Simulation summary

| crystal | space group | method | remark | net magnetic moment [μB/atom] |
|---|---|---|---|---|
| orthorhombic Ba3AlAs3 | Cmce | r2SCAN meta-GGA | - | 0.0 |
| Fe2Ga2S5 | R-3m | r2SCAN meta-GGA | - | 0.0 |
| monoclinic NaCuMnO4 | Pm | r2SCAN+U | the magnetic order is undecided | 0.1 |
| SrPt5 | P6/mmm | DFT (PBE) | - | 0.0 |